First-principles data

## Ga4Al3As7 (R3m)
HSEsol results
calculated band gap: 1.6 eV

## Mn4N (P-43m)
PBEsol results
remark: doubtful
formation energy per atom: 0.1 eV per atom
experiment: Mn4N (ε, Pm-3m): formation enthalpy = -30.3 kcal/mol, or -0.263 eV/atom (298.15 K, combustion calorimetry)

## V4BiLiO12 (P-1), pressure: 10 GPa
LAK results
remark: doubtful
harmonic mean of the directional hole effective masses: 0.851 m_e

## VTiCl6 (P-31m), uniaxial strain ∥ [0001]: +1.6%, transverse dimensions constant
PBE+D3(BJ) results
remark: doubtful
E_strain: 1.269 meV atom⁻¹

## TaTiSi2 (P-6m2), shear strain of +3.38% between the [11-20] and [0001] directions
TPSS results
electronic density of states near the Fermi level (within about 0.2 eV): 0.427 states/eV per atom
⟨v_F⟩: 6.506 10⁵ m/s

## In2BSb3 (P-3m1), (11-20) plane strained biaxially by +1%
r2SCAN results
volume: 25 Å³ per atom

## MoW2O9 (P4/mmm)
PBE results
formation energy per atom: -2.0 eV per atom

## ordered Sn1.5Ge1.5N4 (R3)
PBE results
mass per unit volume: 6.023 g cm⁻³
mean nearest-neighbour (NN) spacing: 1.911 angstrom
a-axis lattice constant: 10.19 angstrom
lattice parameter c: 6.313 angstrom
⟨d⟩ from the Sn site to its 4 NNs: 2.038 angstrom

## La4Y2O9 (C2/m), at 10 GPa
PBEsol results
volume: 14 Å³ per atom

## ZrTe2 (P-3m1)
PBE+D3(BJ) results
mass per unit volume: 6.759 g cm⁻³
mean nearest-neighbour (NN) spacing: 2.888 angstrom
a-axis lattice constant: 3.875 angstrom
lattice parameter c: 6.544 angstrom
⟨d⟩ from the Zr site to its 6 NNs: 2.888 angstrom
experiment: density = 6.38 g/cm³, a = 3.95, c = 6.63 Å (octahedral coordination)

## Ta2HfC3 (I4/mmm), -0.8% [100] uniaxial strain
PBEsol results
volume: 11 Å³ per atom

## RhLiRb2Br6 (P-3m1)
PBE results
remark: doubtful: it includes the strain energy of another functional's geometry
formation energy per atom: -1.3 eV per atom

## bixbyite Y2O3, (001) plane strained biaxially by +2.4%
PBEsol results
average electron effective mass: 0.50 m_e

## InSc2YN4 (P2/m), (001) plane strained biaxially by +3.6%
LAK results
calculated minimum vertical band gap: 1.310 eV

## Sn3Cu12Sb (Pmm2)
r2SCAN results
formation energy per atom: 0.0 eV per atom

## Pb2SrBaO6 (P4mm)
MACE-MPA-0 (machine-learned potential) results
formation energy per atom: -1.8 eV per atom

## ordered AlSe0.5S0.5 (P-3m1)
LDA results
K_0: 34 GPa

## PtWS4 (R3m)
PBE results
electronic density of states near the Fermi level (within about 0.2 eV): 0.471 states/eV per atom

## V2NbTaO10 (Pm), +2% [010] uniaxial strain
HSE03 results
calculated minimum vertical band gap: 2.876 eV

## Ti4GeSi7 (C2), +3% uniaxial strain along [001], other dimensions held
PBEsol results
E_strain: 11.44 meV atom⁻¹
uniaxial normal stress (compression negative): 8.580 GPa

## NaRbCO3 (P3m1), -1% [0001] uniaxial strain
PET-OMAD-S (machine-learned potential) results
volume: 16 Å³ per atom

## PbSiCSn (Pmm2)
PBE results
mass per unit volume: 6.449 g cm⁻³
mean nearest-neighbour (NN) spacing: 2.219 angstrom
a-axis lattice constant: 3.130 angstrom
b-axis length: 3.459 angstrom
lattice parameter c: 8.703 angstrom
⟨d⟩ from the Pb site to its 2 NNs: 2.910 angstrom

## CoNiGeSi (Pm), -1% biaxial strain in the (001) plane
LDA results
volume: 12 Å³ per atom

## Ge5C3 (P-43m), -2% uniaxial strain along [001]
PBE results
E_strain: 3.455 meV atom⁻¹
uniaxial normal stress (compression negative): -3.501 GPa

## TiHfSrBaO6 (Pmm2)
HSE06 results
calculated minimum vertical band gap: 4.085 eV

## YSc2In2N5 (Imm2)
r²SCAN+rVV10+SOC results
volume: 12 Å³ per atom

## InPb2NbO6 (P4/mmm)
r2SCAN results
remark: doubtful
average electron effective mass: 0.48 m_e

## TiNbBa2O6 (P4/mmm)
LDA results
volume: 13 Å³ per atom

## InGaAl2N4 (P-42m)
GW (G0W0 from PBE) results
calculated minimum vertical band gap: 2.846 eV

## MoSi7C8 (R3m)
PBE results
volume: 11 Å³ per atom

## rhombohedral BiAgSe2 (R-3m), (11-20) plane strained biaxially by +1.2%
SevenNet-0 (machine-learned potential) results
E_strain: 1.499 meV atom⁻¹
mean biaxial stress (tension positive): 0.782 GPa

## In3Sc2YN6 (Cm), (001) plane strained biaxially by +2.4%
PBE results
remark: doubtful
harmonic mean of the directional hole effective masses: 0.897 m_e